First-principles data

SevenNet-0 (machine-learned potential) predicts that SrAl<sub>2</sub>O<sub>4</sub> (P2<sub>1</sub>/m) has a bulk modulus of 137 GPa.
r2SCAN+rVV10 gives Al<sub>5</sub>P<sub>3</sub>As<sub>2</sub> (R3m) a computed bandgap of 1.66 eV.
HLE17 gives Mg2Si (Fm-3m) a computed min. direct gap of 2.310 eV. Experimentally, it has a smallest direct gap of 2.17 eV.
r2SCAN+SOC predicts that Fr<sub>4</sub>BiAsN<sub>4</sub> (Fmm2) (remark: doubtful: the gap is so narrow that the bands may be crossed or inverted) has a computed bandgap of 0.05 eV.
HSE gives CsGeO<sub>6</sub>I (P312) an electron band mass of 0.56 m0.
optB88-vdW predicts that Ca<sub>2</sub>Cd<sub>3</sub>Se<sub>4</sub>Te (Cm) has an electron band mass of 0.30 m0.
N12 gives HfSn<sub>2</sub>O<sub>6</sub> (P-31m) a lowest zone-centre optic mode frequency (negative when imaginary) of 101.2 1/cm, a ⟨ε<sub>∞</sub>⟩ of 4.365, a static refractive index n(0) averaged over directions of 2.089 and a signed birefringence (n<sub>ε</sub> − n<sub>ω</sub>) of -0.067.
HSE predicts that IrPt<sub>3</sub>Rh<sub>4</sub> (R-3m) (at 4.5 GPa) has an electronic DOS in a window of about ±0.2 eV centered on the Fermi energy of 1.120 states/eV per atom.